We ran hybrid DFT (HSE06) on HfO2 (polar orthorhombic, No. 29) doped with Ca and Ta on 3.12% and 6.25% of the cation sites respectively (zero stress, single Hf29Ta2CaO64 SQS, single domain, axis 1 ∥ long axis, axis 3 ∥ P (fluorite reference)) (remark: not checked against measurements) and found that its piezoelectric coefficient e33 is -1.27 C m⁻², its piezoelectric coefficient e31 is -1.98 C m⁻², its piezoelectric coefficient e32 is -1.42 C m⁻², its piezoelectric coefficient e15 is -0.30 C m⁻² and its piezoelectric coefficient e24 is 0.57 C m⁻².